First-principles data

Hf<sub>4</sub>PdCu [#123] was studied in PET-MAD-S 1.6 (machine-learned potential), where its elastic constant C44 equals 74.59 GPa, its Poisson's ratio (Hill average) equals 0.322, its longitudinal speed of sound in a polycrystal equals 3.716 km/s, its transverse speed of sound in a polycrystal equals 1.905 km/s and its elastic Debye temperature equals 238.6 K.
Within MACE-MPA-0 (machine-learned potential), BaHfV2O8 [P-3m1] is found to have an elastic constant C44 of 28.34 GPa and a Poisson's ratio (Hill average) of 0.309.
Ba<sub>2</sub>AgSbO<sub>6</sub> [#87] was studied in r²SCAN, where its elastic constant C44 equals 26.24 GPa, its Poisson's ratio (Hill average) equals 0.330, its longitudinal speed of sound in a polycrystal equals 4.994 km/s, its transverse speed of sound in a polycrystal equals 2.518 km/s and its elastic Debye temperature equals 343.9 K.
IrNiSi [#216] was studied in PBEsol, where its elastic constant C44 equals 68.88 GPa, its Poisson's ratio (Hill average) equals 0.342, its longitudinal speed of sound in a polycrystal equals 5.442 km/s, its transverse speed of sound in a polycrystal equals 2.668 km/s and its elastic Debye temperature equals 376.1 K.
Within PET-MAD-S 1.6 (machine-learned potential), Fr<sub>5</sub>HF<sub>4</sub> [#87] is found to have an elastic constant C44 of 8.30 GPa, a Poisson's ratio (Hill average) of 0.316, a longitudinal speed of sound in a polycrystal of 2.324 km/s, a transverse speed of sound in a polycrystal of 1.205 km/s and an elastic Debye temperature of 128.9 K.
Within PET-OMat-S (machine-learned potential), CrIr2 [P-62m] is found to have an elastic constant C44 of 142.7 GPa, a Poisson's ratio (Hill average) of 0.295, a longitudinal speed of sound in a polycrystal of 5.428 km/s, a transverse speed of sound in a polycrystal of 2.928 km/s and an elastic Debye temperature of 407.7 K.
Within PET-OMat-S (machine-learned potential), Ti2NbPd [P4/mmm] is found to have an elastic constant C44 of 56.27 GPa, a Poisson's ratio (Hill average) of 0.371, a longitudinal speed of sound in a polycrystal of 5.175 km/s, a transverse speed of sound in a polycrystal of 2.345 km/s and an elastic Debye temperature of 308.5 K.
HfZrCoSi<sub>2</sub> [#119] was studied in PET-OMat-S (machine-learned potential), where its elastic constant C44 equals 38.91 GPa, its Poisson's ratio (Hill average) equals 0.347, its longitudinal speed of sound in a polycrystal equals 5.254 km/s, its transverse speed of sound in a polycrystal equals 2.542 km/s and its elastic Debye temperature equals 333.8 K.
Within MACE-MPA-0 (machine-learned potential), Al2GeTe [I-42d] is found to have an elastic constant C44 of 29.28 GPa, a Poisson's ratio (Hill average) of 0.311, a longitudinal speed of sound in a polycrystal of 4.530 km/s, a transverse speed of sound in a polycrystal of 2.371 km/s and an elastic Debye temperature of 262.7 K.
ScZr<sub>5</sub>Ru<sub>4</sub> [#123] was studied in PET-OMat-S (machine-learned potential), where its elastic constant C44 equals 50.81 GPa, its Poisson's ratio (Hill average) equals 0.297, its longitudinal speed of sound in a polycrystal equals 4.908 km/s, its transverse speed of sound in a polycrystal equals 2.639 km/s and its elastic Debye temperature equals 330.8 K.
Within PET-OMat-S (machine-learned potential), Fe3GaAl2 [P4/mmm] is found to have an elastic constant C44 of 119.1 GPa, a Poisson's ratio (Hill average) of 0.312, a longitudinal speed of sound in a polycrystal of 6.226 km/s, a transverse speed of sound in a polycrystal of 3.252 km/s and an elastic Debye temperature of 473.6 K.
HfAgCu [#123] was studied in MACE-MPA-0 (machine-learned potential), where its elastic constant C44 equals 48.58 GPa and its Poisson's ratio (Hill average) equals 0.373.
Within PET-OMAD-S (machine-learned potential), KLi2SbSe4 [I-42m] is found to have an elastic constant C44 of 5.98 GPa, a Poisson's ratio (Hill average) of 0.340, a longitudinal speed of sound in a polycrystal of 2.937 km/s, a transverse speed of sound in a polycrystal of 1.445 km/s and an elastic Debye temperature of 161.6 K.
Within PET-MAD-S 1.6+D3(BJ) (machine-learned potential), Ge3SSe5 [P31m] is found to have an elastic constant C44 of 9.49 GPa, a highest zone-centre vibration of the computed cell of 327.1 cm⁻¹ and a Poisson's ratio (Hill average) of 0.315.
FeNi<sub>2</sub> [#189] was studied in PET-OMat-S (machine-learned potential), where its elastic constant C44 equals 41.44 GPa, its Poisson's ratio (Hill average) equals 0.332, its longitudinal speed of sound in a polycrystal equals 5.761 km/s, its transverse speed of sound in a polycrystal equals 2.890 km/s and its elastic Debye temperature equals 431.8 K.
MgCd4ZnTe6 [P3m1] was studied in MACE-MPA-0 (machine-learned potential), where its elastic constant C44 equals 10.59 GPa and its Poisson's ratio (Hill average) equals 0.339.
wurtzite cadmium oxide was studied in PBEsol, where its elastic constant C44 equals 17.93 GPa, its Poisson's ratio (Hill average) equals 0.425, its longitudinal speed of sound in a polycrystal equals 4.322 km/s, its transverse speed of sound in a polycrystal equals 1.559 km/s and its elastic Debye temperature equals 208.8 K. Experiment gives CdO (cubic, Fm-3m) a Debye temperature of 415 K.
Rh<sub>2</sub>Zn [#139] was studied in PET-OMAD-S (machine-learned potential), where its elastic constant C44 equals 119.9 GPa, its Poisson's ratio (Hill average) equals 0.277, its longitudinal speed of sound in a polycrystal equals 5.573 km/s, its transverse speed of sound in a polycrystal equals 3.096 km/s and its elastic Debye temperature equals 432.8 K.
Within MACE-MPA-0 (machine-learned potential), LaYAu<sub>4</sub> [#123] is found to have an elastic constant C44 of 13.56 GPa, a Poisson's ratio (Hill average) of 0.363, a longitudinal speed of sound in a polycrystal of 3.004 km/s, a transverse speed of sound in a polycrystal of 1.393 km/s and an elastic Debye temperature of 164.4 K.
BeZnTe<sub>2</sub> [#156] was studied in MACE-MPA-0 (machine-learned potential), where its elastic constant C44 equals 21.65 GPa, its Poisson's ratio (Hill average) equals 0.291, its longitudinal speed of sound in a polycrystal equals 4.155 km/s, its transverse speed of sound in a polycrystal equals 2.255 km/s and its elastic Debye temperature equals 251.8 K.
Nb4W3 [R-3m] was studied in MACE-MPA-0 (machine-learned potential), where its elastic constant C44 equals 103.8 GPa, its Poisson's ratio (Hill average) equals 0.376, its longitudinal speed of sound in a polycrystal equals 5.250 km/s, its transverse speed of sound in a polycrystal equals 2.338 km/s and its elastic Debye temperature equals 304.2 K.
Within PET-MAD-S 1.6 (machine-learned potential), Nb<sub>2</sub>VMo<sub>5</sub> [#139] is found to have an elastic constant C44 of 64.14 GPa and a Poisson's ratio (Hill average) of 0.284.
Al<sub>3</sub>AsSb<sub>2</sub> [#186] was studied in PET-MAD-S 1.6 (machine-learned potential), where its elastic constant C44 equals 25.58 GPa, its Poisson's ratio (Hill average) equals 0.270, its Vickers hardness (empirical estimate) equals 4.622 GPa, its longitudinal speed of sound in a polycrystal equals 4.895 km/s, its transverse speed of sound in a polycrystal equals 2.750 km/s and its elastic Debye temperature equals 302.5 K.
Within PBEsol, Sr4Te3 [R-3m] is found to have an elastic constant C44 of 15.22 GPa, a Poisson's ratio (Hill average) of 0.275, a longitudinal speed of sound in a polycrystal of 3.253 km/s, a transverse speed of sound in a polycrystal of 1.812 km/s and an elastic Debye temperature of 176.4 K.
CaMg<sub>3</sub>Cu<sub>3</sub> [#176] was studied in SevenNet-0 (machine-learned potential), where its elastic constant C44 equals 22.26 GPa, its Poisson's ratio (Hill average) equals 0.322, its longitudinal speed of sound in a polycrystal equals 3.741 km/s, its transverse speed of sound in a polycrystal equals 1.917 km/s and its elastic Debye temperature equals 237.8 K.
Within SevenNet-l3i5+D3(BJ) (machine-learned potential), LiNbO3-type zinc metagermanate is found to have an elastic constant C44 of 84.85 GPa, a Poisson's ratio (Hill average) of 0.297, a longitudinal speed of sound in a polycrystal of 7.208 km/s, a transverse speed of sound in a polycrystal of 3.873 km/s and an elastic Debye temperature of 602.3 K.
Within PBEsol, ScIn2GaO6 [R3] is found to have an elastic constant C44 of 67.75 GPa, a Poisson's ratio (Hill average) of 0.328, a longitudinal speed of sound in a polycrystal of 6.620 km/s, a transverse speed of sound in a polycrystal of 3.349 km/s and an elastic Debye temperature of 492.5 K.
MnFeCo2 [P4/mmm] was studied in MEAM (force field), where its elastic constant C44 equals 129.5 GPa and its Poisson's ratio (Hill average) equals 0.361.
Mg<sub>5</sub>Zr<sub>4</sub> [#139] was studied in EAM (force field), where its elastic constant C44 equals 53.10 GPa, its Poisson's ratio (Hill average) equals 0.345, its longitudinal speed of sound in a polycrystal equals 5.362 km/s, its transverse speed of sound in a polycrystal equals 2.607 km/s and its elastic Debye temperature equals 311.6 K.
Y<sub>4</sub>RuCu<sub>2</sub>Zn [#166] was studied in MACE-MPA-0 (machine-learned potential), where its elastic constant C44 equals 33.03 GPa, its Poisson's ratio (Hill average) equals 0.290, its longitudinal speed of sound in a polycrystal equals 4.375 km/s, its transverse speed of sound in a polycrystal equals 2.378 km/s and its elastic Debye temperature equals 284.8 K.
Within PBEsol, ScMnFe<sub>4</sub> [#216] is found to have an elastic constant C44 of 96.32 GPa, a largest spin moment on one atom of 3.228 μB and a Poisson's ratio (Hill average) of 0.290.
Within PBEsol, IrPtSi [F-43m] is found to have an elastic constant C44 of 66.87 GPa, a Poisson's ratio (Hill average) of 0.333, a longitudinal speed of sound in a polycrystal of 5.011 km/s, a transverse speed of sound in a polycrystal of 2.510 km/s and an elastic Debye temperature of 341.4 K.